First-principles data

PbZnSSe (P6$_3$mc, #186), (10$\bar{1}$0) facet, film thickness 6.8 Å
functional: DFT (r2SCAN)
surface energy: 0.2 J/m^2

orthorhombic Ag$_3$Sn, (100) facet, film thickness 7.2 Å
functional: DFT (PBEsol)
surface energy: 0.8 J/m^2